formula & case & theory & remark & result \\
\hline
the reaction Ta(NH3)Br2* → Ta(NH2)Br2* + H* on N-terminated ε-TaN(10-11) & - & harmonic transition-state theory on r2SCAN+rVV10//rev-vdW-DF2 & the same calculation in rev-vdW-DF2 missed its lab check on barriers & log10(k$_f$/s⁻¹) at 200 °C 3.2; log10(k$_f$/s⁻¹) at 300 °C 4.7; log10(k$_f$/s⁻¹) at 400 °C 5.7; log10 of the reverse reaction rate per site in s⁻¹ at unit coverages and 300 °C -7.6 \\
oxygen vacancy in an O-rich W(110)/a-Al$_2$O$_3$/W(110) stack (6.2 additional O per nm²) & 9.5 Å from the electrode's outer plane at interface 2, in the amorphous Al2O3, at a site bonded to 3 Al, 8.8×10¹³ per cm² & r²SCAN & one site in one model & defect charge state with E$_F$ aligned to the electrode Fermi level 0.00 e; Bader charge transfer from defect to electrode, in electrons gained by the electrode 0.01; shortest distance across the vacancy, Al-Al 2.78 Å \\
zincblende cadmium sulphide & substitutional C impurity at the Cd site (CCd) & r²SCAN & - & number of singly occupied orbitals in the +2 charge state 0.0; number of singly occupied orbitals in the +1 charge state 1; number of singly occupied orbitals in the 0 charge state 0.0; on-site magnetic moment of C in the +1 charge state, integrated over the PAW sphere 0.40 μ_B \\
Mo–Cd pair (neutral atoms, isolated) & lowest electronic state found, classical scattering by the repulsive part of the potential, by centre-of-mass energy & scalar-relativistic r2SCAN & not checked against measurements & diffusion cross-section Q⁽¹⁾ at E = 100 eV 5.13 Å²; diffusion cross-section Q⁽¹⁾ at E = 300 eV 3.20 Å²; diffusion cross-section Q⁽¹⁾ at E = 1000 eV 1.83 Å²; diffusion cross-section Q⁽¹⁾ at E = 3000 eV 0.995 Å² \\
atomic Mo adlayer on molybdenum (110) & 1.12 nm² cell & optB88-vdW//rev-vdW-DF2 & not checked against measurements; lies above a mixture of thinner and denser layers in rev-vdW-DF2 & mean energy of formation per adsorbate from Mo(s) at 3.6 per nm² 0.64 eV; mean energy of formation per adsorbate from Mo(s) at 5.3 per nm² 0.58 eV; mean energy of formation per adsorbate from Mo(s) at 7.1 per nm² 0.41 eV; mean energy of formation per adsorbate from Mo(s) at 8.9 per nm² 0.37 eV; mean energy of formation per adsorbate from Mo(s) at 10.7 per nm² 0.24 eV; mean energy of formation per adsorbate from Mo(s) at 12.5 per nm² 0.16 eV \\
(111) SrF$_2$ surface & reaction Sr* + 2 F* + pyridine(g) → Sr vacancy + SrF2(py)(g) (py = pyridine) at a top Sr atom (originally bonded to 7 F), 1.29 nm² cell & RPBE//r2SCAN+rVV10 & not checked against measurements & energy change of the overall reaction per etched atom 4.32 eV \\
Ne–Ca pair (neutral atoms, isolated) & lowest electronic state found, spin-unrestricted & scalar-relativistic r2SCAN & - & number of spin-up minus spin-down electrons with the atoms 0.4 Å apart 2; number of spin-up minus spin-down electrons with the atoms 0.45 Å apart 2; number of spin-up minus spin-down electrons with the atoms 0.6 Å apart 2; number of spin-up minus spin-down electrons with the atoms 0.7 Å apart 2; number of spin-up minus spin-down electrons with the atoms 0.8 Å apart 2; number of spin-up minus spin-down electrons with the atoms 0.9 Å apart 0.00 \\
dissociative attachment of a free electron to CFBr$_2$ (gas phase, products CFBr⁻ and Br) & - & CCSD(T)//ωB97X-D3(BJ) & not checked against measurements & 0 K thermochemical limit for the reaction 0.56 eV \\
clean Cu(111) surface & Si atom (in C6H16NSi; bonded to 2 H and N, and to 3 Cu of the surface) of reacted SiH3(NiPr2) (split into C6H16NSi (on Cu) and H (on Cu)), coverage 1.14 per nm² & r2SCAN ΔSCF on r2SCAN+rVV10 geometries & its lab check passed, but had no case like this; other products may be lower & Si 2p3/2 binding energy (referenced to the Fermi level, calibrated to one measured line) 100.02 eV \\
bare TiN(100) & reaction Ru(PhEt)(Et-chd) → Ru(PhEt)* + Et-chd* (Ru(PhEt)(Et-chd) = (1-ethyl-1,4-cyclohexadiene)(ethylbenzene)ruthenium) at a full inhibitor layer of acetic acid (bound by AcOH → C2H3O2* + ½ H2; 5.6 per nm²), 1.78 nm² cell, gas at 10 Pa & transition-state theory on optB88-vdW//r2SCAN+rVV10 & not checked against measurements; a structure isn't fully relaxed; from a constrained structure, not a true saddle; its electronic state is in doubt; with estimated vibrations & Arrhenius activation energy for reaction from the adsorbed state (250 °C) 4.76 eV; log k (base 10, k in s⁻¹) for the surface reaction from the adsorbed state at 250 °C -31.9 \\
[NbO(C$_2$O$_4$)(OH)(H$_2$O)$_2$] dissolved in water & distorted octahedral, singlet, ligand bound by 2 carboxyl O; ligand, in any protonation state: oxalate & B3LYP-D4/C-PCM with no outer waters & - & O–H distance for the bond involving the most positive hydrogen atom 0.973 Å; vibrational zero-point energy 239.5 kJ/mol; coordination number of Nb 6 \\
otherwise H-covered Si(110) & band of the Si-Si stretch of SiH2 bonded to two Si (mixed with the Si-Si stretch of SiH3 bonded to Si; motion of the slab's own bonds; one mode per cell) at the reacting site after the step Si2H6(g) → Si2H5* + H* (at two bonded surface atoms (bare Si and bare Si)), 1.3 nm² cell & r2SCAN+rVV10 & the product may have lower forms & ω$_{harm}$ 487 cm^-1; ω$_{harm}$ (D in place of H) 466 cm^-1 \\